Simulation summary

When the band of the scissor of NH2 bonded to N and Ru (one mode per cell) at the reacting site after the step O-Ru(EtCp)* + N2H4 → O-Ru(NHNH2)* + EtCpH (earlier: Ru(EtCp)(dmpd) binds at O-H and loses dmpd as Hdmpd; dmpd = 2,4-dimethylpentadienyl) on alpha-cristobalite SiO2 (101) surface carrying 4.9 × 10¹⁴ single silanols/cm² (1.6 nm² cell) is calculated with DFT-PBEsol (remark: not checked against measurements; the product may have lower forms), the out-of-plane IR intensity per cell is 1.6 km/mol.